DFT results

[optB88-vdW//r2SCAN+rVV10] a-HfO2 with a surface OH coverage of 6.7 per nm², reaction O-[C6H11]* + MoO2Cl2 → O-MoOCl2(O[C6H11])* at a full inhibitor layer of 3-hexyne (bound by hexyne + H* → C6H11*; 2.5 per nm²), less one molecule per cell,, 1.19 nm² of surface per supercell (remark: not checked against measurements; one patch of a glass that a learned potential made): final-state energy with products adsorbed, relative to reactants at infinite separation = -0.76 eV
[r2SCAN+rVV10] bare TiN(100), tetrakis(tert-butoxo)hafnium adsorbed, 1.78 nm² cell: d(Hf_ads–N_surf), shortest = 1.99 Å, d(O_ads–Ti_surf), shortest = 2.23 Å, largest Hf-O bond stretch on adsorption = 9 %, q_Bader of the adsorbed molecule = -0.59 e